1. clean CoSi₂(111) with the surface stacking sequence Si/Co/Si, surface Si atom (bonded to H, 3 Co and 3 Si; 0.1 Å below the adsorbate-free surface's top heavy atom) beside reacted SiH2(NHtBu)2 (split into C8H21N2Si (on Co and Si) and H (on Co and Si)), surface coverage 0.91 nm⁻²: PBEsol ΔSCF on r²SCAN+rVV10 geometries (remark: its lab check passed, but had no case like this; other products may be lower) Si 2p3/2 XPS peak position on a Fermi-referenced binding-energy scale calibrated with one measured line 99.30 eV, Si 2p3/2 core-level shift with respect to the substrate line -0.28 eV